Calculations on a Zr-on-Ga substitution adjacent to a Fe-on-Ga substitution in β-Ga2O3 (charge +1, spin 5/2, on the Ga site with 6 O at a mean 2.00 Å and the Ga site with 6 O at a mean 2.00 Å, about C1 symmetry, nucleus: O with 2 Ga at 1.84 Å and 1 Fe at 1.96 Å, 1.96 Å from the atom with the most spin) with hybrid DFT (HSE06) yield a Np↑ − Np↓ in the atom's PAW sphere of 0.085 electrons.
With hybrid DFT (HSE06), we obtain for a Mg monovacancy adjacent to a Sc-on-Mg substitution in MgO in Fm-3m, no. 225 (charge +2, spin 3/2, about C2v symmetry, nucleus: O with 6 Mg at 2.08 to 2.14 Å, 2.93 Å from the atom with the most spin, mean of 4 alike) a Np↑ − Np↓ in the atom's PAW sphere of 0.029 electrons.
With hybrid DFT (HSE06), we obtain for a Bi-on-Si substitution in α-quartz SiO2 (charge 0, spin 1/2, about C1 symmetry, nucleus: O with 2 Si at 1.59 to 1.60 Å, 2.54 Å from the atom with the most spin) a Np↑ − Np↓ in the atom's PAW sphere of 0.011 electrons.
Calculations on a Ru-on-Ti substitution in tetragonal SrTiO3 in I4/mcm, no. 140 (charge +1, spin 3/2, about C1 symmetry, nucleus: O with 1 Ru at 1.91 Å, 1 Ti at 2.06 Å and 2 Sr at 2.68 Å, 1.91 Å from the atom with the most spin) with hybrid DFT (HSE06) (remark: some of the distortion may be the host's own) yield a Np↑ − Np↓ in the atom's PAW sphere of 0.120 electrons.